[r²SCAN] 3C-SiC (F-43m), Ge on C's site, charge +2, 2 unpaired electrons (remark: rough, as its electronic state depends on the k-points): Ge displacement from the ideal lattice site = 0.04 angstrom